Computed values

r²SCAN+rVV10 predicts that a Cl atom (in Cl3Hf; bonded to Hf; one of 3 alike) of the adsorbed product of the step Si-H* + HfCl4 → Si-HfCl3* + HCl on H–Si(100)(2×1) with one Si–H bond per dimer atom (coverage 0.85 per nm²) (remark: the product may have lower forms) has a bond length Cl-Hf of 2.30 Å and a height above the adsorbate-free surface's top heavy atom of 3.0 Å.
rev-vdW-DF2 on r²SCAN+rVV10 geometries gives the reaction Si-H + HF → Si-F + H2 of one molecule with one Si-H bond in hydrogenated amorphous SiCN with 39 atomic percent hydrogen (simulated as Si<sub>36</sub>N<sub>22</sub>C<sub>28</sub>H<sub>54</sub>) (at one 1.47 Å bond picked as typical, with the attacked Si bonded to 1 H and 3 N, and the leaving H to 1 Si) (remark: the same calculation in r2SCAN+rVV10 missed its lab check on reaction energies; the glass is a bond-switching model) a reaction energy (from the free gas and the empty glass, with the by-product removed to the gas, negative if favourable) of -1.38 eV.
r²SCAN on HSE06 geometries gives the Cu<sub>Si</sub> defect in 4H-carborundum (4H polytype, charge -2, spin 1/2, on the hexagonal site of Si, about Cs symmetry, nucleus: Si with 4 C at 1.81 to 1.91 Å, 3.08 Å from the atom with the most spin, mean of 2 alike) (remark: the isotropic part lacks core polarization) an isotropic ²⁹Si hyperfine coupling a of -7.79 MHz and an axial ²⁹Si hyperfine coupling b (A∥ = a + 2b) of -0.93 MHz.
HSE06 on r²SCAN geometries predicts that an In atom (bonded to 6 O at 2.12 to 2.43 Å) in amorphous InGaZnO<sub>4</sub> (defect-free, quenched sample 6) (remark: such values missed their lab check, which had only other elements; a learned potential made the glass; the sign means little, as η is near 1) has a quadrupole coupling C_Q of ¹¹⁵In of -161 MHz.
r2SCAN meta-GGA predicts that an O atom (bonded to 1 Ga and 3 Zn; 3.48 Å from the defect) at an O vacancy holding two H (charge +2; as one H on metal and a hydroxyl; the missing O was bonded to 2 Ga and 1 Zn; nearest metals Ga at 1.4 Å, Zn at 1.9 Å, Ga at 2.3 Å, Zn at 3.6 Å and Zn at 3.6 Å) in non-crystalline Ga-Zn oxide of metal composition Ga:Zn = 1:5 (remark: not checked against measurements; a learned potential made the glass; includes a lasting rearrangement of the glass; without the cell's charged background, about 0.2 eV higher per unit of positive charge; with the core hole its sign may differ) has an initial-state O 1s binding-energy shift (relative to its element's mean in the defect-free film) of 0.28 eV and an initial-state O 1s binding-energy shift (relative to the same atom without the defect) of 0.02 eV.
ωB97M(2)//PBE0-D3(BJ) gives the gas-phase reaction Rh(acac)(C2H4)2 + H2 → RhH(C2H4)2 + Hacac (acac: acetylacetonato) (remark: not checked against measurements; the saddle lies below the separated products; oxidative addition wasn't searched) an activation enthalpy at 298 K (one step, from separated reactants) of 126.9 kJ/mol.
optB88-vdW//rev-vdW-DF2 gives Ru(0001): cyclo[C(CH<sub>2</sub>CH<sub>3</sub>)CH<sub>2</sub>CH<sub>2</sub>CH<sub>2</sub>CHCH]* → cyclo[C(CH<sub>2</sub>CH<sub>3</sub>)CH<sub>2</sub>CH<sub>2</sub>CHCHCH]* + H* (remark: not checked against measurements) a reaction energy (each species adsorbed separately) of -0.16 eV.
r2SCAN meta-GGA gives Al substituting for Cu at the coincidence interface of Al-terminated θ-CuAl2(001) with O-terminated α-quartz SiO2(0001) (one antisite atom per 1.08 nm², matched at 3:5 surface cells, rotated by 15°, SiO2 strained by 3.5% and -0.4%) (remark: not checked against measurements; an idealized interface, with no sites tried inside the SiO2; the partner has distorted; the conductor would break within itself first; the fracture surfaces are metastable; the bare oxygen-rich face may have a lower form) a free-surface segregation energy from a substitutional site in bulk CuAl2 (negative if bound) (antisite atom on the CuAl2 fracture surface) of -0.09 eV.
r²SCAN + SOC gives cubic Li<sub>2</sub>IrIn [F-43m, cubic] (remark: not checked against measurements) a ballistic conductance per area (across the (001) plane) of 0.644 ×10¹⁵ S/m², a ballistic conductance per area (across the (110) plane) of 0.625 ×10¹⁵ S/m², a ballistic conductance per area (across the (111) plane) of 0.620 ×10¹⁵ S/m² and a ballistic conductance per area (mean over all planes) of 0.633 ×10¹⁵ S/m².
transition-state theory on optB88-vdW//r²SCAN+rVV10 gives tetrakis(tert-butoxo)hafnium adsorbed on a full inhibitor layer of butanal (bound by butanal → C4H7O* + ½ H2; 4.0 per nm²) on W (110), bare (1.48 nm² cell, gas at 10 Pa) (remark: not checked against measurements; with estimated vibrations) a log10 of the equilibrium fractional coverage by the intact molecule, ignoring reactions (250 °C) of -7.8.
r²SCAN+rVV10 predicts that Ge-doped Ta(110) with 0.25 ML Ge substituted in the surface layer (remark: the clean slab's structure differs between functionals; the added element's arrangement is assumed) has a work function of 4.37 eV.
r2SCAN meta-GGA gives P at the Σ3 (112)[1-10] symmetric tilt grain boundary in fcc Ir (substituting on the most open Ir site, one solute atom per 0.72 nm²) (remark: this method missed its lab check; the solute relaxes over 1 Å off that site) a segregation energy from a substitutional site in bulk Ir (negative if bound) of -1.13 eV.